First-principles data

compound  system  theory  remark  result
adsorbate-free Co(0001) surface  ordered monolayer of the amine C18H39N (R-NH2 → RNH2*, R = octadecyl)  BEEF-vdW on rev-vdW-DF2 geometries  not checked against measurements; a small difference, which magnifies errors  reaction energy per additional molecule as coverage goes from 3.81 to 4.76 nm⁻² (negative if favourable) -2.9 eV; reaction energy per additional molecule as coverage goes from 4.76 to 5.44 nm⁻² (negative if favourable) -1.2 eV
Mo(110) with a (2×1) overlayer of 0.5 ML O in threefold hollow sites  inhibitor layer of (dimethylamino)trimethylsilane (bound by SiMe3(NMe2) → SiC3H9* + C2H6N*), surface cell area 1.82 nm²  RPBE//r2SCAN+rVV10  r2SCAN+rVV10 missed its lab check on layers' densities and losses; sensitive to the site  coverage-dependent reaction energy per added molecule (0 to 0.6 molecules per nm²) -0.08 eV; coverage-dependent reaction energy per added molecule (0.6 to 1.1 molecules per nm²) 0.02 eV; coverage-dependent reaction energy per added molecule (1.1 to 1.7 molecules per nm²) 2.38 eV
bare monoclinic HfO2(-111) substrate  ordered monolayer of the carboxylic acid C7H6O2 (R-COOH → RCOO* + H*, R = phenyl, H* on a surface anion)  r2SCAN+rVV10 on rev-vdW-DF2 geometries  not checked against measurements; a small difference, which magnifies errors  reaction energy per additional molecule as coverage goes from 2.29 to 4.58 nm⁻² (negative if favourable) -2.2 eV
adsorbate-free Cu(111) surface  ordered monolayer of the thiol C11H25NS (R-SH → RS* + ½ H2, R = 11-aminoundecyl)  rev-vdW-DF2  not checked against measurements; without the metal adatoms that real thiolates bind; a small difference, which magnifies errors  reaction energy per additional molecule as coverage goes from 3.64 to 4.55 nm⁻² (negative if favourable) -2.0 eV; reaction energy per additional molecule as coverage goes from 4.55 to 5.21 nm⁻² (negative if favourable) -2.0 eV
adsorbate-free W(110) surface  ordered monolayer of the carboxylic acid C19H38O2 (R-COOH → RCOO* + ½ H2, R = octadecyl)  r2SCAN+rVV10 on rev-vdW-DF2 geometries  not checked against measurements; a small difference, which magnifies errors; at one density or more, a carboxylate has bent over, and binds through its carbon too  reaction energy per additional molecule as coverage goes from 3.54 to 4.04 nm⁻² (negative if favourable) -2.5 eV
amorphous Al2O3 with 7.2 OH per nm²  inhibitor layer of ethanethiol (bound by EtSH + OH* → C2H5S* + H2O), 1.11 nm² cell  rev-vdW-DF2//r2SCAN+rVV10  r2SCAN+rVV10 missed its lab check on layers' densities and losses; one patch of a glass that a learned potential made; the slab has a lower form  coverage-dependent reaction energy per added molecule (0 to 0.9 molecules per nm²) 0.22 eV; coverage-dependent reaction energy per added molecule (0.9 to 1.8 molecules per nm²) 0.13 eV; coverage-dependent reaction energy per added molecule (1.8 to 2.7 molecules per nm²) 0.09 eV; coverage-dependent reaction energy per added molecule (2.7 to 3.6 molecules per nm²) 0.14 eV
bare rutile TiO2(110)  ordered monolayer of the thiol C8H18S (R-SH → RS* + H*, R = octyl, H* on a surface anion)  rev-vdW-DF2  not checked against measurements; sensitive to the slab's thickness; a small difference, which magnifies errors; at one density or more, protons moved, so the layer isn't quite the equation's product  reaction energy per additional molecule as coverage goes from 2.61 to 3.49 nm⁻² (negative if favourable) -1.3 eV
dried amorphous SiO2, with strained, exposed Si and 1.4 free OH per nm²  inhibitor layer of aniline (bound by aniline → C6H6N* + H*, opening a bond of the surface), 1.45 nm² cell  ωB97M-V//r2SCAN+rVV10  r2SCAN+rVV10 missed its lab check on layers' densities and losses; one more molecule would fit; one patch of a glass that a learned potential made; sensitive to the site; the slab has a lower form  coverage-dependent reaction energy per added molecule (0.7 to 1.4 molecules per nm²) -1.76 eV; coverage-dependent reaction energy per added molecule (1.4 to 2.1 molecules per nm²) -1.09 eV
bare Ru(0001)  ordered monolayer of the alcohol C12H26O (R-OH → RO* + ½ H2, R = dodecyl)  r2SCAN+rVV10 on rev-vdW-DF2 geometries  not checked against measurements; a small difference, which magnifies errors  reaction energy per additional molecule as coverage goes from 3.97 to 4.54 nm⁻² (negative if favourable) -1.9 eV; reaction energy per additional molecule as coverage goes from 4.54 to 5.29 nm⁻² (negative if favourable) -0.8 eV
pristine Cu2O(111)  ordered monolayer of the phosphonic acid C10H6F17O3P (R-PO(OH)2 → RPO3H* + H*, R = 1H,1H,2H,2H-perfluorodecyl, H* on a surface anion)  r2SCAN+rVV10 on rev-vdW-DF2 geometries  not checked against measurements; a non-stoichiometric surface may be more stable; a small difference, which magnifies errors; at one density or more, includes a rearrangement of the surface; at one density or more, a proton has passed between the heads, so the equation gives their average form  reaction energy per additional molecule as coverage goes from 2.15 to 3.23 nm⁻² (negative if favourable) -3.2 eV
Si(100)-(2×1) with two H per dimer, one on each dimer atom  inhibitor layer of butanal (bound by butanal + H* → C4H9O*), surface cell area 1.18 nm²  rev-vdW-DF2//r2SCAN+rVV10  r2SCAN+rVV10 missed its lab check on layers' densities and losses; this layer may not form  coverage-dependent reaction energy per added molecule (0 to 0.8 molecules per nm²) -1.77 eV; coverage-dependent reaction energy per added molecule (0.8 to 1.7 molecules per nm²) -1.79 eV; coverage-dependent reaction energy per added molecule (1.7 to 2.5 molecules per nm²) -1.83 eV; coverage-dependent reaction energy per added molecule (2.5 to 3.4 molecules per nm²) -1.95 eV; coverage-dependent reaction energy per added molecule (3.4 to 4.2 molecules per nm²) -1.72 eV; coverage-dependent reaction energy per added molecule (4.2 to 5.1 molecules per nm²) -1.94 eV
a-WO3 surface (4.1 OH nm⁻²) representing the native oxide of tungsten  inhibitor layer of acetic acid (bound by AcOH + OH* → C2H3O2* + H2O), surface cell area 1.46 nm²  optB88-vdW//r2SCAN+rVV10  r2SCAN+rVV10 missed its lab check on layers' densities and losses; one patch of a glass that a learned potential made  coverage-dependent reaction energy per added molecule (0 to 0.7 molecules per nm²) -0.26 eV; coverage-dependent reaction energy per added molecule (0.7 to 1.4 molecules per nm²) 0.00 eV; coverage-dependent reaction energy per added molecule (1.4 to 2 molecules per nm²) -0.08 eV; coverage-dependent reaction energy per added molecule (2 to 2.7 molecules per nm²) 0.08 eV
pristine TiN(100)  ordered monolayer of the amine C12H27N (R-NH2 → RNH2*, R = dodecyl)  rev-vdW-DF2  not checked against measurements; a small difference, which magnifies errors  reaction energy per additional molecule as coverage goes from 3.20 to 3.74 nm⁻² (negative if favourable) -1.2 eV; reaction energy per additional molecule as coverage goes from 3.74 to 4.48 nm⁻² (negative if favourable) -1.9 eV